DFT results

HSE06 on r²SCAN geometries predicts that an added Ru atom in a-SrTiO$_{3}$ (charge +3, Fermi level at mid-gap, mean over cells' lowest sites) (remark: not checked against measurements; a learned potential made the glass) has a solution energy (against a free Ru atom) of -4.17 eV.

PBEsol on r²SCAN geometries gives an added Mo atom in a-Y$_{2}$O$_{3}$ (charge 0, mean over cells' lowest sites) (remark: not checked against measurements; a learned potential made the glass; the glass settled further in some cells; this method may prefer other sites) a solution energy (against bulk Mo) of 3.84 eV and a solution energy (against a free Mo atom) of -3.27 eV.

PBEsol on rescaled r²SCAN geometries predicts that chlorine at an interstitial site in Ta$_{2}$AlC [No. 194] (most stable site, Cl next to 2 Ta and 3 Al, Cl taken from Cl2 gas) (remark: not checked against measurements) has a solution energy (without zero-point energy) of 1.93 eV and a solution energy (with zero-point energy from r2SCAN) of 1.97 eV.

r2SCAN predicts that indium at an interstitial site in VN (vanadium nitride) [No. 187] (remark: not checked against measurements; a structure wasn't relaxed in its final electronic state; it pushes an atom of V off its site) has a solution energy (against bulk In) of 15.66 eV.

DD-PBE0 on r²SCAN geometries predicts that an added Ca atom in a-Al$_{3}$O$_{3}$N (charge 0, mean over cells' lowest sites) (remark: not checked against measurements; a learned potential made the glass) has a solution energy (against a free Ca atom) of -1.71 eV.

optB86b-vdW on r²SCAN geometries predicts that a tantalum-for-nickel substitution in Ni$_{2}$Si (dinickel silicide) [No. 62] (the lowest of the inequivalent sites, rich limits set by the pure elements or spontaneous vacancies, ignoring other compounds) (remark: not checked against measurements) has a solution energy (Ni-rich, Ta from bulk Ta) of 1.10 eV and a solution energy (Si-rich, Ta from bulk Ta) of 0.29 eV.

r2SCAN predicts that a beryllium-for-niobium substitution in NbC (niobium carbide) [No. 225] (rich limits set by the pure elements or spontaneous vacancies, ignoring other compounds) (remark: not checked against measurements) has a solution energy (Nb-rich, Be from bulk Be) of 1.84 eV and a solution energy (C-rich, Be from bulk Be) of 1.77 eV.

optB86b-vdW on r²SCAN geometries predicts that magnesium at an interstitial site in HfN (hafnium nitride) [No. 225] (remark: not checked against measurements) has a solution energy (against bulk Mg) of 9.54 eV.

r2SCAN predicts that Cl trapped at a vacancy of C in Mo2C [Pbcn] (Cl next to 6 Mo, including the vacancy's formation, Cl taken from Cl2 gas, removed C referred to the pure element) (remark: not checked against measurements) has a solution energy (without zero-point energy) of 4.43 eV and a solution energy (with zero-point energy) of 4.48 eV.

RPBE on rescaled r²SCAN geometries gives interstitial B in Ti2N [P42/mnm] (most stable site, B taken from α-rhombohedral B) (remark: not checked against measurements) a solution energy (without zero-point energy) of 0.59 eV.

optB86b-vdW on r²SCAN geometries predicts that a cadmium-for-aluminum substitution in NbAl$_{3}$ (niobium trialuminide) [No. 139] (the lowest of the inequivalent sites) (remark: not checked against measurements) has a solution energy (against bulk Cd and bulk Al) of 1.11 eV.

r2SCAN predicts that a silver-for-nickel substitution in Ni$_{2}$Al$_{3}$ [No. 164] (remark: not checked against measurements) has a solution energy (against bulk Ag and bulk Ni) of 1.78 eV.

r²SCAN on r²SCAN+rVV10 geometries gives one N2 molecule in Sc$_{2}$O$_{3}$ (amorphous) (at one cell's lowest site, centred 1.81 Å from the nearest atom of the undisturbed glass, closest contact N to Sc 2.25 Å) (remark: not checked against measurements; a learned potential made the glass; bonds of the glass change; for the intact gas, which may also react with the glass) a solution energy (from the free gas, negative if bound) of 2.50 eV.

optB86b-vdW on r²SCAN geometries predicts that germanium at an interstitial site in TaN (tantalum nitride) [No. 189] (remark: not checked against measurements; may not be converged with the cell's size; it pushes an atom of N off its site) has a solution energy (against bulk Ge) of 7.36 eV.

r2SCAN gives a platinum-for-osmium substitution in OsAl [No. 221] (rich limits set by the pure elements or spontaneous vacancies, ignoring other compounds) (remark: not checked against measurements) a solution energy (Os-rich, Pt from bulk Pt) of -1.70 eV and a solution energy (Al-rich, Pt from bulk Pt) of -2.59 eV.

RPBE on r²SCAN geometries predicts that iridium at an interstitial site in RuSi (ruthenium monosilicide) [No. 221] (remark: not checked against measurements; it pushes an atom of Ru off its site) has a solution energy (against bulk Ir) of 6.88 eV.

PBEsol on r²SCAN geometries gives a cadmium-for-nitrogen substitution in WN (tungsten mononitride) [No. 221] (remark: not checked against measurements) a solution energy (against bulk Cd and N2) of 5.54 eV.

DD-PBE0 on r²SCAN geometries gives an added Ni atom in a-Al$_{3}$O$_{3}$N (charge +3, Fermi level at mid-gap, mean over cells' lowest sites) (remark: not checked against measurements; a learned potential made the glass; the glass settled further in some cells) a solution energy (against a free Ni atom) of -0.50 eV.

r2SCAN gives a single Ge impurity in phosphosilicate glass at 1 P : 8 Si (charge +2, Fermi level at mid-gap, mean over cells' lowest sites) (remark: not checked against measurements; the glass is a bond-switching model) a solution energy (against bulk Ge) of 2.97 eV and a solution energy (against a free Ge atom) of -0.91 eV.

PBEsol on r²SCAN geometries predicts that a hafnium-for-silicon substitution in RhSi (rhodium silicide) [No. 62] (rich limits set by the pure elements or spontaneous vacancies, ignoring other compounds) (remark: not checked against measurements) has a solution energy (Rh-rich, Hf from bulk Hf) of -0.22 eV and a solution energy (Si-rich, Hf from bulk Hf) of 1.55 eV.

RPBE on r²SCAN geometries predicts that La on Sc's site in ScAl [Pm-3m] (remark: not checked against measurements; may not be converged with the cell's size) has a solution energy (against bulk La and bulk Sc) of 0.77 eV.

rev-vdW-DF2 on r²SCAN+rVV10 geometries predicts that one triplet O2 molecule in amorphous MgSiO3 (at one cell's lowest site, centred 2.6 Å from the nearest atom of the undisturbed glass, closest contact O to Mg 2.31 Å) (remark: not checked against measurements; a learned potential made the glass; bonds of the glass change; the search can miss sites where the gas takes an electron or reacts) has a solution energy (from the free gas, negative if bound) of 0.24 eV.

RPBE on r²SCAN geometries predicts that Zn on Zr's site in ZrSi2 [Cmcm] (rich limits set by the pure elements or spontaneous vacancies, ignoring other compounds) (remark: not checked against measurements) has a solution energy (Zr-rich, Zn from bulk Zn) of 3.72 eV and a solution energy (Si-rich, Zn from bulk Zn) of 2.06 eV.

PBEsol on r²SCAN geometries predicts that a bismuth-for-aluminum substitution in RhAl (rhodium aluminide) [No. 221] (remark: not checked against measurements) has a solution energy (against bulk Bi and bulk Al) of 4.79 eV.